First-principles data

When Cs2NaSbCl6 double perovskite (Fm-3m) is calculated with r2SCAN with spin-orbit coupling, the r2SCAN spin splitting at the valence band maximum is 0.000 meV, the r2SCAN Rashba coefficient α_R at the valence band maximum is 0.00 eV Å, the conduction-band-edge spin splitting calculated with r²SCAN is 0.000 meV, the CBM Rashba splitting parameter calculated with r²SCAN is 0.00 eV Å and the valley splitting Δ_v of the valence band edge at the r²SCAN level is 0.000 meV.